In4Sb4SeS3 (space group Cm) was studied in HSE06+D3, where its volume equals 32.1 Å³/atom. Substitutional Ni on the Pd site (Ni_{Pd}) (6-fold site) in ZnPd7As2Te2 (space group C2/m) (site fraction 1/28) was studied in PET-OMat-S (machine-learned potential), where its substitution energy equals 0.39 eV. WSSe (space group Pm) was studied in r2SCAN+D3(BJ), where its mean spacing of the layers equals 6.391 Å. Within HSE06, Pd substituting for Au (site 3 of 3) in La2Au4CuGa3 (space group P-4m2) (12.5% Pd) is found to have a density of states within about 0.4 eV of the Fermi level of 0.480 states/eV per atom. Within r2SCAN, PtGeSb (space group P21/c) is found to have a density of states within about 0.4 eV of the Fermi level of 0.107 states/eV per atom. A neutral Al-on-Ge antisite in YRhAl4Ge2 (space group R-3m) (32-atom cell, from the pure elements) was studied in r2SCAN+SOC, where its formation energy equals 1.49 eV. Ag2PtBa4(1 1 0) (space group C2/m) (4.5 Å slab) was studied in r2SCAN, where its work function equals 2.32 eV. Within r2SCAN+rVV10, Nb2ScB4(0 1 0) (space group Immm) (6.7 Å slab) is found to have a surface energy of 4.13 J/m2. Within SevenNet-l3i5 (machine-learned potential), Sn2Mn6CN (space group C2/m) is found to have a bulk modulus of 177 GPa. The (0001) surface of Mg4Pt3 (space group R-3m) (7.1 Å film) was studied in HSE06 (remark: doubtful), where its density of states within about 0.2 eV of the Fermi level equals 0.305 states/eV per atom. CuLi6B4O10 (space group P1) was studied in HSE06 (remark: doubtful), where its calculated widest gap near the Fermi level equals 4.246 eV. Al2InScN4 (space group C2/m) was studied in PBEsol, where its volume equals 10.1 Å³/atom.